Computed values

Compound, Symmetry, Theory, Density [g cm⁻³], Decomposition energy (negative if stable) [meV/atom], Cohesive energy [eV/atom], DOS at the Fermi level [per eV per atom]
Cu5 Na4 O10, C2/m, r2SCAN, 4.16, 46, 3.76, 0.37